DFT results

MnCo3Se4 (space group P-43m), Cu replacing Mn (CuMn), 1 in 4
functional: HSE12s
remark: doubtful
total spin moment m_s of the cell: 38 Bohr magnetons
largest local magnetic moment (spin contribution): 3.823 Bohr magnetons

In3GaP4 (space group I2_12_12_1), neutral P-on-In antisite defect (PIn) (site 2 of 3), 32-atom cell
functional: HSEsol
remark: doubtful
total spin moment m_s of the cell: 0.000 Bohr magnetons

altaite (PbTe), Re replacing Pb (RePb), 6.25% Re
functional: r2SCAN+rVV10
remark: doubtful: the cell isn't fully relaxed
total spin moment m_s of the cell: 1.192 Bohr magnetons
largest local magnetic moment (spin contribution): 0.995 Bohr magnetons

zircon-type LuVO4 (space group I4_1/amd), Br replacing O (Br(O)), 1 in 24
functional: DFT (PBEsol)
total spin moment m_s of the cell: 1 Bohr magnetons
largest local magnetic moment (spin contribution): 0.650 Bohr magnetons

cubic BaSnO3 (space group Pm-3m), Na substituting for Sn, 1 in 8
functional: DFT (r2SCAN)
total spin moment m_s of the cell: 3 Bohr magnetons
largest local magnetic moment (spin contribution): 0.233 Bohr magnetons

Ruddlesden-Popper Sr2TiO4 (space group I4/mmm), Sc replacing Sr (ScSr), 1 in 10
functional: TASK
remark: doubtful
total spin moment m_s of the cell: 0.111 Bohr magnetons
largest local magnetic moment (spin contribution): 0.023 Bohr magnetons

KNaEuNbO5 (space group P4/nmm), W replacing Nb (WNb), 1 in 4
functional: DFT (PBEsol)
total spin moment m_s of the cell: 25 Bohr magnetons
largest local magnetic moment (spin contribution): 6.218 Bohr magnetons

ScIn6AlN8 (space group C2/m), neutral In-site vacancy (VIn) (site 1 of 3), 32-atom cell
functional: r2SCAN+rVV10
total spin moment m_s of the cell: 2.938 Bohr magnetons
largest local magnetic moment (spin contribution): 0.413 Bohr magnetons

CoC4N2H4Cl2, P replacing C (PC) in a sheet, 1 in 8
functional: DFT (PBEsol)
total spin moment m_s of the cell: 3 Bohr magnetons
largest local magnetic moment (spin contribution): 1.043 Bohr magnetons

Cr4BiSe8 (space group R-3m), neutral Se-site vacancy (VSe) (site 1 of 2), 26-atom cell
functional: hybrid DFT (HSE06)
total spin moment m_s of the cell: 24.01 Bohr magnetons
largest local magnetic moment (spin contribution): 3.269 Bohr magnetons

BaPbCl4 (space group P4/mmm), neutral Pb-site vacancy (VPb), 24-atom cell
functional: mTASK
total spin moment m_s of the cell: 2.001 Bohr magnetons
largest local magnetic moment (spin contribution): 0.119 Bohr magnetons

AlBN2 (space group P3m1), Ge replacing B (GeB), 1 in 9
functional: DFT (r2SCAN)
total spin moment m_s of the cell: 0.999 Bohr magnetons
largest local magnetic moment (spin contribution): 0.194 Bohr magnetons

orthorhombic LiInS2, neutral In-site vacancy (VIn), 32-atom cell
functional: DFT (PBEsol)
total spin moment m_s of the cell: 1 Bohr magnetons
largest local magnetic moment (spin contribution): 0.350 Bohr magnetons

cation-ordered rock-salt Li3NbO4, Si replacing Li (SiLi), 1 in 12
functional: WC
total spin moment m_s of the cell: 0.999 Bohr magnetons
largest local magnetic moment (spin contribution): 0.429 Bohr magnetons

Mg2SiO4 (space group P-3m1), Cr replacing Si (CrSi), 1 in 6
functional: PBEsol+U
total spin moment m_s of the cell: 2 Bohr magnetons
largest local magnetic moment (spin contribution): 1.955 Bohr magnetons

Ba3InSe4Cl (space group I4/mcm), neutral Ba-site vacancy (VBa) (9-fold site), 36-atom cell
functional: r2SCAN+rVV10
remark: doubtful: the moment doesn't fit the electron count, so bands are partly filled on this k-mesh
total spin moment m_s of the cell: 1.746 Bohr magnetons
largest local magnetic moment (spin contribution): 0.134 Bohr magnetons